At the HSE06 ΔSCF on r2SCAN+rVV10 geometries level, a surface Hf atom (bonded to 6 O, and to O of the adsorbate; 1.1 Å below the adsorbate-free surface's top heavy atom) beside intact adsorbed N2O on clean (001)-oriented monoclinic HfO2 surface (coverage 0.95 per nm²) (remark: its lab check passed, but had no case like this; the surface is metastable, as it has a lower form; its calibration, in a metal, may not carry over; less sure for a transition metal in a compound) shows a core-level Hf 4f7/2 binding energy (from the vacuum level of the adsorbate-free surface, calibrated to one measured line) of 22.30 eV.